## rock-salt CdS (Fm-3m), [110] axis strained by +1%, remaining dimensions unchanged
r²SCAN results
E$_{strained}$ − E$_{unstrained}$: 0.551 meV per atom
uniaxial stress (+ tensile, − compressive): 1.297 GPa